First-principles data

## C4H4N8 [P21/c], at 4 GPa
HISS results
calculated smallest direct gap: 3.613 eV

## HfZr2TiO8 [#21], (010) in-plane biaxial strain of +3%
DSH results
calculated smallest direct gap: 5.489 eV

## Sc2C3N6 [#167], pressure: 5 GPa
M06-HF results
calculated smallest direct gap: 10.71 eV

## C6H14Cl2N2O2Zn [#2]
RS-DDH results
calculated smallest direct gap: 7.667 eV

## RbBrCl2 [#166], (0001) in-plane biaxial strain of +2%
rSCAN results
calculated smallest direct gap: 2.997 eV

## K2AlGaS4 [C2], on the lattice of Rb2AlGaS4
r2SCAN results
remark: doubtful: this method may have relaxed the cell to another structure than the given one
calculated smallest direct gap: 3.587 eV

## LaYLu2O6 [#123]
HSE06 results
calculated smallest direct gap: 2.975 eV

## SrCaHf2O6 [#31]
HSE06 results
calculated smallest direct gap: 6.056 eV